First-principles data

- Zn2SnO4 in P4122, B on Sn's site: DD-RSH-CAM shortest B–O bond length, q = -1 1.36 Å, displacement of B from the lattice site in charge state -1 1.10 Å